Computed values

Calculations on a vacancy on the Ga sublattice (VGa) in gallium monophosphide (in its lowest form at each charge) with DD-r2SCAN (remark: not checked against measurements) yield a (2−/3−) thermodynamic transition level above the valence band edge of 1.17 eV, a shift per unit pressure of the (-2/-3) defect level measured from the valence band edge, E$_{T}$ − E$_{V}$ of -6 meV/GPa and a shift per unit pressure of the (-2/-3) trap depth measured from the conduction band edge, E$_{C}$ − E$_{T}$ of -12 meV/GPa. With DD-RSH-CAM, we obtain for H incorporated on the As sublattice (HAs) in aluminium arsenide (remark: a charge may not be stable) a (0/1−) thermodynamic transition level above the valence band edge of 1.78 eV, a (0/1−) thermodynamic transition level below the conduction band edge of 0.45 eV, a (1−/2−) thermodynamic transition level above the valence band edge of 1.97 eV and a (1−/2−) thermodynamic transition level below the conduction band edge of 0.26 eV. Calculations on nitrogen substituting for oxygen in amorphous indium zinc oxide with In:Zn = 2:1 (at an O site originally bonded to In at 2.13 Å, In at 2.17 Å, In at 2.18 Å, In at 2.24 Å) with r2SCAN (remark: a learned potential made the glass; not checked against measurements, and a related check on crystals missed; one site in one model; in a larger cell the conduction band may take its electrons) yield a (1+/1−) thermodynamic transition level above the valence band edge of 0.74 eV. With dielectric-dependent range-separated hybrid r2SCAN, we obtain for substitutional vanadium at the Zr site in free-standing monolayer 1T-ZrS$_{2}$ (remark: the defect holds the carrier little better than the perfect sheet does; one charge is never the lowest in HSE06 (negative U); such values missed their lab check) a (1+/0) thermodynamic transition level above the valence band edge of 0.35 eV, a (1+/0) thermodynamic transition level below the conduction band edge of 2.51 eV and an ε(+1/0) vs. vacuum of -7.16 eV. With r2SCAN+rVV10+SOC, we obtain for adsorbed O atom (O_ad) on free-standing monolayer 1T-HfS$_{2}$ (remark: the same atoms are lower as another defect; one charge is never the lowest in HSE06 (negative U); such values missed their lab check) a (2+/1+) thermodynamic transition level above the valence band edge of -0.36 eV, a (2+/1+) thermodynamic transition level below the conduction band edge of 1.92 eV and an ε(+2/+1) vs. vacuum of -7.00 eV. With HSE06 + a hydrogenic model with r2SCAN's band mass, we obtain for Hf incorporated on the In sublattice (HfIn) in indium monoarsenide (remark: spin-orbit coupling matters here, and is left out; less sure for a partly filled d or f shell; this method missed its lab check) a (1+/0) thermodynamic transition level above the valence band edge of 0.43 eV and a (1+/0) thermodynamic transition level below the conduction band edge of 0.00 eV. Calculations on Sb on Be's site in wurtzite BeO (P63mc) with HSE06 (remark: not converged with the cell's size; an unsure finite-size correction; a charge may not be stable; the host's gap may be too narrow) yield a (4−/5−) thermodynamic transition level above the valence band edge of 8.90 eV and a (4−/5−) thermodynamic transition level below the conduction band edge of 0.67 eV. With HSE06, we obtain for Mn on a lattice site (MnSi) in elemental silicon (net spin 3 μB at charge 0 and 4 μB at charge -1) (remark: may be a broken-symmetry spin state) a (0/1−) thermodynamic transition level above the valence band edge of 0.62 eV and a (0/1−) thermodynamic transition level below the conduction band edge of 0.52 eV. As measured, Si (Fd-3m) has a defect level below the conduction band of 0.43 eV (for Mn, acceptor, substitutional Mn).